Cd2HgZn3Se6 (P3m1, No. 156)
functional: DFT-PBEsol
remark: without LO-TO splitting
highest phonon wavenumber at q = 0 (without LO–TO splitting): 232 cm^-1

BaAgO2 (Cmcm, No. 63), at the lattice parameters of BaRhO2
functional: DFT-HSE06
density of states N(E) averaged over approximately EF ± 0.2 eV: 0.278 states/eV per atom